DFT results

1. HfTa$_5$Mo$_4$ (space group P4/mmm): SevenNet-l3i5 (machine-learned potential) (remark: without LO-TO splitting) top zone-centre optical mode 199 1/cm
2. ordered Hg$_{0.6}$Zn$_{0.4}$Se$_{0.2}$Te$_{0.8}$ (space group Imm2), neutral $\mathrm{V_{Zn}}$ (next to 4 Te), 30-atom supercell, elemental reference states: DFT-PBEsol defect formation enthalpy ΔH$_f$ 1.96 eV
3. AgCuAl$_3$ (space group I4mm), (110) slab, 7.9 Å thick film: DFT-r2SCAN average nearest-neighbour interatomic distance 2.637 angstrom, slab thickness d between the centres of the outermost atoms 6.094 angstrom, shortest nearest-neighbor distance 2.485 angstrom
4. Ta2Co3Cu3 (space group Cm), (010) surface, 9.0 Å film: DFT-PBEsol average nearest-neighbour interatomic distance 2.464 angstrom, slab thickness d between the centres of the outermost atoms 7.258 angstrom, shortest nearest-neighbor distance 2.381 angstrom
5. La$_2$Cu$_2$SO$_3$ (space group R-3m): PBEsol0 median photon energy hν for optical transitions 8.087 eV
6. ordered Cd$_{0.2}$Hg$_{0.8}$S$_{0.4}$Se$_{0.6}$ (space group I-4m2): PET-OMat-S (machine-learned potential) compression modulus 44 GPa
7. Mo$_3$Al$_2$C (space group P4$_1$32): r²SCAN+D3(BJ) E$_{form}$ -0.23 eV/atom
8. Pt$_6$SnPb (space group P4/mmm): DFT-r2SCAN calculated E$_g$ 0.00 eV
9. Na2ZnPH (space group P21/m), (100) surface, 17.9 Å film: HISS calculated smallest direct gap 1.816 eV
10. infinite-layer SrCuO2 (space group P4/mmm), W substituting for Cu, 1 in 8: GAM electronic density of states near the Fermi level (within about 0.4 eV) 0.193 states/eV per atom
11. Pd$_2$Ag$_2$Al (space group I4/mmm), neutral $\mathrm{V_{Pd}}$, 25-atom supercell, elemental reference states: DFT-r2SCAN defect formation enthalpy ΔH$_f$ 1.82 eV
12. SrMgZn2Ge2, (11-20) film, about 9 Å thick (on the ordered crystal's own axes), with In for the outermost Zn: MS1 (remark: doubtful) electronic density of states near the Fermi level (within about 0.2 eV) 0.408 states/eV per atom